Calculated properties

- TlHgCl2 (I4/mmm): hybrid DFT (HSE06) theoretical VBM–CBM gap 2.57 eV
- KBaFeH7 (P-421m): hybrid DFT (HSE06) theoretical VBM–CBM gap 3.65 eV
- Pb2LaSbO6 (R3): hybrid DFT (HSE06) theoretical VBM–CBM gap 4.07 eV
- Li2MgZnSb2 (P-4m2): hybrid DFT (HSE06) theoretical VBM–CBM gap 1.54 eV
- PbFeU6O16 (Immm): r²SCAN+U+rVV10 theoretical VBM–CBM gap 0.00 eV
- TlCaBr3 (Cmcm): an optimally tuned hybrid with spin-orbit coupling theoretical VBM–CBM gap 5.54 eV
- KVP2S7 (C2): DFT (r2SCAN) theoretical VBM–CBM gap 0.86 eV
- TlMnF4 (C2/c): r²SCAN+U theoretical VBM–CBM gap 1.92 eV
- NbV3O8 (Cm): r²SCAN+U theoretical VBM–CBM gap 0.61 eV
- Gd2MgCu2 (P4/mbm): DFT (PBE) theoretical VBM–CBM gap 0.00 eV
- SrHgO2 (R-3): hybrid DFT (HSE06) theoretical VBM–CBM gap 3.80 eV
- GaSbCl6 (Cc): hybrid DFT (HSE06) theoretical VBM–CBM gap 4.36 eV